Calculated properties

At the PBEsol level, La2AlSi2 (space group Immm) shows a Debye characteristic temperature from elastic data of 353.7 K.
According to PBEsol, n = 2 Ruddlesden–Popper Hf₂Ba₃S₇ has a Debye characteristic temperature from elastic data of 286.6 K.
At the PBEsol level, tetragonal AuMoZrHf (space group No. 99) shows a Debye characteristic temperature from elastic data of 248.0 K.
At the PBEsol level, Sr3AsIBr2 (space group P4/mmm) shows a Debye characteristic temperature from elastic data of 213.8 K.
According to r²SCAN, orthorhombic PbSi₇ (space group No. 35) has a Debye characteristic temperature from elastic data of 388.7 K.
At the PBEsol level, tetragonal ZnIr₂Zr (space group No. 123) shows a Debye characteristic temperature from elastic data of 325.5 K.
At the PBEsol level, trigonal Pb₂BO₃Br (space group No. 150) shows a Debye characteristic temperature from elastic data of 186.8 K.
According to PBEsol, orthorhombic RuNb₁₁ (space group No. 71) has a Debye characteristic temperature from elastic data of 280.9 K.
At the PBEsol level, rhombohedral Zn₂CdMgTe₄ (space group No. 160) shows a Debye characteristic temperature from elastic data of 189.3 K.
At the PBEsol level, orthorhombic VNb₂WC₄ (space group No. 25) shows a Debye characteristic temperature from elastic data of 592.9 K.
According to MACE-MPA-0 (machine-learned potential), monoclinic Ga₂InP₂Sb (space group No. 8) has a Debye characteristic temperature from elastic data of 266.7 K.
According to PBEsol, rhombohedral Zn₇S₂Te₅ (space group No. 160) has a Debye characteristic temperature from elastic data of 245.2 K.
At the PBEsol level, orthorhombic PbCdGeO₄ (space group No. 26) shows a Debye characteristic temperature from elastic data of 284.2 K.
According to PET-OMAD-S (machine-learned potential), monoclinic Ga₂Ag₂SeTe₃ (space group No. 5) has a Debye characteristic temperature from elastic data of 181.7 K.
According to r²SCAN, orthorhombic Al₃Zn₂Mg (space group No. 65) has a Debye characteristic temperature from elastic data of 393.5 K.
According to PBEsol, rhombohedral CaB₂TiO₆ (space group No. 167) has a Debye characteristic temperature from elastic data of 600.5 K.
At the PBEsol level, monoclinic MoAsP (space group No. 12) shows a Debye characteristic temperature from elastic data of 495.5 K.
According to HSE06, rhombohedral Cu₂MgBa (space group No. 160) has a Debye characteristic temperature from elastic data of 180.8 K.
According to PBEsol, cubic Ta₂KCsO₆ (space group No. 225) has a Debye characteristic temperature from elastic data of 562.0 K.
According to PBEsol, cubic NiWTi₂ (space group No. 225) has a Debye characteristic temperature from elastic data of 400.4 K.
According to PBEsol, orthorhombic TaSr₂NO₃ (space group No. 63) has a Debye characteristic temperature from elastic data of 450.0 K.
According to HSE06, orthorhombic Ir₅W (space group No. 65) has a Debye characteristic temperature from elastic data of 450.3 K.
According to PET-OMAD-S (machine-learned potential), zircon scandium vanadate has a Debye characteristic temperature from elastic data of 501.4 K.
At the PBEsol level, monoclinic Ag₂La₂Ba₂SeS₅ (space group No. 8) shows a Debye characteristic temperature from elastic data of 236.5 K.
According to HSEsol, tetragonal RuIrW₂ (space group No. 123) has a Debye characteristic temperature from elastic data of 425.0 K.
According to MACE-MPA-0 (machine-learned potential), tetragonal PbSnZnBeAs₄ (space group No. 82) has a Debye characteristic temperature from elastic data of 236.3 K.
At the BEEF-vdW level, cubic RhIrTiMg (space group No. 216) shows a Debye characteristic temperature from elastic data of 398.4 K.
At the PBEsol level, Rb5LiO6 (space group Imm2) shows a Debye characteristic temperature from elastic data of 188.8 K.
At the PBEsol level, WMoSi2 (space group P-6m2) shows a Debye characteristic temperature from elastic data of 465.4 K.
At the r²SCAN level, tetragonal TlCuGeS₄ (space group No. 82) shows a Debye characteristic temperature from elastic data of 234.5 K.
According to PET-OMat-S (machine-learned potential), In6Al2P5As3 (space group Cm) has a Debye characteristic temperature from elastic data of 298.4 K.
At the PBEsol level, rhombohedral Pd₂Ti₂GeSi (space group No. 160) shows a Debye characteristic temperature from elastic data of 384.0 K.